First-principles data

With DFT (PBE), we obtain for NaSmS2 (P4/mmm) (under biaxial strain of -2.4% in the (001) plane, other dimensions fixed) a calculated band gap of 0.0 eV.
Calculations on InGa2PAs2 (P3m1) (-3.6% uniaxial strain parallel to [1-100]) with CHGNet 0.3.0 (machine-learned potential) yield an energy relative to the unstrained cell of 3.558 meV/atom and a uniaxial stress, positive in tension of -1.213 GPa.
Calculations on ordered Mg0.75Zn0.25O (Pmm2) with DFT (PBEsol) yield a volume of 11 Å³ per atom.
Calculations on cubic perovskite cesium lead iodide (under 1 GPa) with HSE06@PBE yield a calculated smallest direct gap of 1.641 eV.